Calculations on a sheet of Bi2Se3 with PBE+D3(BJ) yield an E_f of -0.32 eV/atom.
With LDA, we obtain for Ti₂AlC MAX phase in P6₃/mmc, No. 194 (remark: doubtful: it includes the strain energy of another functional's geometry) an E_f of -0.77 eV/atom.
Calculations on Y₂In₃AlN₆ in Cm, No. 8 with vdW-DF-cx (remark: doubtful: it includes the strain energy of another functional's geometry) yield an E_f of -0.73 eV/atom.
With AM05, we obtain for Ir₇Ge₂Si₂ in P3m1, No. 156 (remark: doubtful: it includes the strain energy of another functional's geometry) an E_f of -0.14 eV/atom.
Calculations on Ag3In3BiSb in Pm with revPBE (remark: doubtful: it includes the strain energy of another functional's geometry) yield an E_f of 0.06 eV/atom.
With rev-vdW-DF2, we obtain for Al2SeS in P-6m2 an E_f of -0.91 eV/atom.
Calculations on Li₂AuBi in F-43m, No. 216 with r2SCAN yield an E_f of -0.47 eV/atom.
With WC, we obtain for AlTaCSi in R3m, No. 160 (remark: doubtful: it includes the strain energy of another functional's geometry) an E_f of -0.25 eV/atom.
In the lab, SiC (F-43m) shows a formation enthalpy of -65.3 kJ/mol (cubic, beta, 298.15 K). Calculations on 3C-SiC in F-43m with WC (remark: doubtful: it includes the strain energy of another functional's geometry) yield an E_f of -0.28 eV/atom.
Calculations on Ti₂MoS₂Se₄ in P3m1, No. 156 with LAK (remark: doubtful: it includes the strain energy of another functional's geometry) yield an E_f of -0.98 eV/atom.
With PBE+D3(BJ), we obtain for HgTiO₂Cl₂ in Pmm2, No. 25 an E_f of -1.62 eV/atom.
Calculations on HoCoCd₂Ga₃ in P-4m2, No. 115 with MACE-MPA-0 (machine-learned potential) yield an E_f of -0.24 eV/atom.
With PET-OMAD-S (machine-learned potential), we obtain for HfMoS5 in Pm an E_f of -0.63 eV/atom.
Calculations on HfNbTi₂Si₄ in Pmmm, No. 47 with r2SCAN (remark: doubtful: the cell's symmetry or starting geometry may have kept it from a lower structure) yield an E_f of -0.45 eV/atom.
Calculations on a sheet of ZnSnO2 with PBE yield an E_f of -1.05 eV/atom.
With r²SCAN+rVV10, we obtain for Mg₂LiSc₃In₂ in P-4m2, No. 115 (remark: doubtful: it includes the strain energy of another functional's geometry) an E_f of -0.34 eV/atom.
Calculations on InGe in F-43m, No. 216 with r²SCAN+rVV10 yield an E_f of 0.28 eV/atom.
Calculations on Mn₃PtNi₂Sb₃ in P3m1, No. 156 with PBEsol yield an E_f of -0.19 eV/atom.
Calculations on In₂PF in P4/nmm, No. 129 with SevenNet-l3i5 (machine-learned potential) yield an E_f of -0.86 eV/atom.
With PBE, we obtain for Na₂SrCdSb₂ in Pmc2₁, No. 26 (remark: doubtful: it includes the strain energy of another functional's geometry) an E_f of -0.61 eV/atom.
With PET-OMAD-S (machine-learned potential), we obtain for HfNbSi₄ in Amm2, No. 38 an E_f of -0.60 eV/atom.
With LDA, we obtain for Ga6AlSb7 in Imm2 (remark: doubtful: it includes the strain energy of another functional's geometry) an E_f of -0.15 eV/atom.
Experiment gives BiSe (P-3m1) a formation enthalpy of -48.1 kJ/mol (298.15 K, direct synthesis calorimetry). With r²SCAN+D3(BJ), we obtain for BiSe in Fm-3m (remark: doubtful: it includes the strain energy of another functional's geometry) an E_f of -0.16 eV/atom.
With SCAN, we obtain for BiP₃Se₂Te₄ in Imm2, No. 44 (remark: doubtful: it includes the strain energy of another functional's geometry) an E_f of 0.24 eV/atom.
Calculations on HfZrO4 in I41/a with PBEsol yield an E_f of -3.55 eV/atom.
With r2SCAN, we obtain for WMoGe₂Si₂ in P4/mmm, No. 123 (remark: doubtful: it includes the strain energy of another functional's geometry) an E_f of -0.18 eV/atom.
Calculations on Ag₂InGaSe₄ in Ama2, No. 40 with MACE-MPA-0 (machine-learned potential) yield an E_f of -0.39 eV/atom.
Calculations on MnRhNiPb in F-43m, No. 216 with PBEsol yield an E_f of 0.08 eV/atom.
With LDA, we obtain for ordered W₀.₇₅Mo₀.₂₅Si₂ in C2/m, No. 12 (remark: doubtful: it includes the strain energy of another functional's geometry) an E_f of -0.46 eV/atom.
Calculations on Cu₂HgHfS₄ in I-42m, No. 121 with LDA (remark: doubtful: it includes the strain energy of another functional's geometry) yield an E_f of -0.73 eV/atom.
With SCAN, we obtain for ordered Nb₀.₅Ta₀.₅Al₃ in C2/m, No. 12 (remark: doubtful: it includes the strain energy of another functional's geometry) an E_f of -0.41 eV/atom.
Calculations on Na₃AgH₄O₄ in Cm, No. 8 with r2SCAN (remark: doubtful: it includes the strain energy of another functional's geometry) yield an E_f of -1.21 eV/atom.